Calculated properties

compound, symmetry, system, theory, remark, result
Hf1 Nb1 O8 Zr2, Pmm2, +1% (001) biaxial strain, PBEsol, -, longest distance from Hf to its first shell of neighbours 2.073 Å; strain normal to the (001) plane -0.436 %
Hf3Zr2N5, Immm, -, PBEsol, -, longest distance from Hf to its first shell of neighbours 2.265 Å
HfTiN2, Pmmn, -0.75% biaxial strain in the (001) plane, PBE, -, longest distance from Hf to its first shell of neighbours 2.260 Å; strain normal to the (001) plane 0.475 %
ordered Hf0.25Ti0.75O2, Pm, +1% (001) biaxial strain, PBEsol, -, longest distance from Hf to its first shell of neighbours 2.101 Å; strain normal to the (001) plane -1.288 %
Hf1 O2, Pca21, uniaxially strained by +2% along [100], PBEsol, -, longest distance from Hf to its first shell of neighbours 2.254 Å; mean transverse strain -0.494 %
ordered Hf0.4Ti0.6N, Immm, +1.5% (010) biaxial strain, PBEsol, -, longest distance from Hf to its first shell of neighbours 2.269 Å; strain normal to the (010) plane -0.517 %
Hf2 Nb1 O8 Ti1, Cmmm, +2.4% (001) biaxial strain, PBEsol, -, longest distance from Hf to its first shell of neighbours 2.128 Å; strain normal to the (001) plane -1.585 %
HfZr3O8, Pmm2, -, PBEsol, -, longest distance from Hf to its first shell of neighbours 2.062 Å
Hf1 O8 Ti2 V1, Cmm2, +0.5% (100) biaxial strain, PBEsol, -, longest distance from Hf to its first shell of neighbours 2.083 Å; strain normal to the (100) plane -0.223 %
orthorhombic CaHfO3, Pnma, +1.5% (100) biaxial strain, LDA, -, longest distance from Hf to its first shell of neighbours 2.082 Å; strain normal to the (100) plane -1.045 %
HfNb3O8, Immm, at 12 GPa, r2SCAN, -, longest distance from Hf to its first shell of neighbours 2.066 Å; change in volume -4.279 %
ordered Hf0.8Zr0.2N, Immm, +0.5% (001) biaxial strain, r2SCAN, -, longest distance from Hf to its first shell of neighbours 2.276 Å; strain normal to the (001) plane -0.377 %
C3 Hf4 N1, Cmmm, uniaxially strained by -1.5% along [100], PBEsol, -, longest distance from Hf to its first shell of neighbours 2.299 Å; mean transverse strain 0.300 %
Ge2 Hf1 Ni1, Pmn21, uniaxially strained by -2.4% along [001], PBEsol, -, longest distance from Hf to its first shell of neighbours 3.167 Å; mean transverse strain 0.537 %
Hf2 S1 Se1 Te2, Cm, -3% (100) biaxial strain, PBE+D3(BJ), -, longest distance from Hf to its first shell of neighbours 2.868 Å; strain normal to the (100) plane 1.327 %
Hf6 N7 Zr1, C2/m, +2.4% (001) biaxial strain, r2SCAN, -, longest distance from Hf to its first shell of neighbours 2.316 Å; strain normal to the (001) plane -1.544 %
Co4 Hf1 Si4 Zr1, C2/m, -2.4% (001) biaxial strain, PBEsol, -, longest distance from Hf to its first shell of neighbours 3.072 Å; strain normal to the (001) plane 2.004 %
Hf1 O1 S3 Sn1, Cm, uniaxially strained by +1.2% along [010], r2SCAN, -, longest distance from Hf to its first shell of neighbours 2.210 Å; mean transverse strain -0.263 %
ordered Hf0.25Ti0.75Si2, C222, +2% (001) biaxial strain, PBEsol, -, longest distance from Hf to its first shell of neighbours 2.899 Å; strain normal to the (001) plane -0.706 %
Hf1 O9 Pb3 Sn1 Zr1, Pm, uniaxially strained by -0.5% along [100], PBEsol, -, longest distance from Hf to its first shell of neighbours 2.171 Å; mean transverse strain 0.131 %
Ge2 Hf1 O8 Zr1, Pmmm, -, PBE, -, longest distance from Hf to its first shell of neighbours 2.082 Å
Hf2 Mo1 Si2 Ti1, P21/m, +2.4% (010) biaxial strain, PBE, -, longest distance from Hf to its first shell of neighbours 3.108 Å; strain normal to the (010) plane -2.687 %
HfTi4N5, Immm, at 2 GPa, PBE, -, longest distance from Hf to its first shell of neighbours 2.201 Å; change in volume -0.734 %
C3 Hf8 N3, C2/m, -1% (001) biaxial strain, r2SCAN, -, longest distance from Hf to its first shell of neighbours 2.335 Å; strain normal to the (001) plane 0.901 %
Hf2 Si4 Ti1 Zr1, Pm, +1.5% (100) biaxial strain, PBEsol, -, longest distance from Hf to its first shell of neighbours 2.915 Å; strain normal to the (100) plane -0.786 %
Hf1 O6 Si1 Sn1, P2, +2% (001) biaxial strain, PBE, -, longest distance from Hf to its first shell of neighbours 1.946 Å; strain normal to the (001) plane -2.365 %
Hf3ScTi4Si8, Pm, +0.8% biaxial strain in the (001) plane, PBEsol, -, longest distance from Hf to its first shell of neighbours 2.886 Å; strain normal to the (001) plane -0.423 %
Hf2 O8 Ti1 Zr1, Pm, -1.5% (001) biaxial strain, PBEsol, -, longest distance from Hf to its first shell of neighbours 2.249 Å; strain normal to the (001) plane 1.823 %
Hf2Zr3Ti3Si8, Pmm2, at 9 GPa, r2SCAN, doubtful: the cell's symmetry or starting geometry may have kept it from a lower structure, longest distance from Hf to its first shell of neighbours 3.001 Å; change in volume -7.942 %
Ti2HfCN2, Imm2, +0.5% uniaxial strain along [100], PBEsol, -, longest distance from Hf to its first shell of neighbours 2.223 Å; mean transverse strain -0.109 %
Hf2 O16 Si4 Sn1 Zr1, Immm, -2.4% (001) biaxial strain, PBE, -, longest distance from Hf to its first shell of neighbours 2.061 Å; strain normal to the (001) plane 1.789 %
ordered Hf0.75Ti0.25N, Cmmm, -2% (100) biaxial strain, r2SCAN, -, longest distance from Hf to its first shell of neighbours 2.235 Å; strain normal to the (100) plane 1.411 %